Within PBE, Ge2SiC (Pmm2) is found to have a density of states within about 0.2 eV of the Fermi level of 0.230 states/eV per atom and a mean Fermi velocity of 9.095 10⁵ m/s.
Within TPSS, Ca<sub>7</sub>La (P-6m2, #187) (biaxially strained by -1% in the (0001) plane) is found to have a density of states within about 0.2 eV of the Fermi level of 1.498 states/eV per atom.